Calculated properties

PET-OMat-S (machine-learned potential) predicts that a sheet of Ga2TeSe (+1% uniaxial strain along the shortest lattice vector) (remark: without LO-TO splitting) has a top zone-centre optical mode of 276 cm^-1.